First-principles data

## Ge(110) with a monolayer of H (one on each outermost Ge atom), etch step (*Ge)(*GeH)2GeF + HF(g) + NH3(g) → (*GeH)2GeF2 + *GeH + NH3(g) (HF breaking the Ge-Ge back bond, with NH3 as the proton's relay), 1.36 nm² surface cell
r2SCAN+rVV10 results
remark: this method missed its lab check on barriers; a higher saddle may lie on the way; a lower path may exist; the saddle covers only a later part of the step; the saddle covers only part of the step
E_a,rev (from adsorbed products): 0.87 eV